BeZn₃Hg₄Se₈ (space group P222₁) by r2SCAN+rVV10 -> density 6.93 g/cm³, energy above competing phases 24 meV/atom, cohesive energy 2.63 eV/atom
La2Th (space group R-3m), no spin by r2SCAN+rVV10 -> density 8.15 g/cm³, cohesive energy 4.93 eV/atom, states at Fermi level 1.127 per eV per atom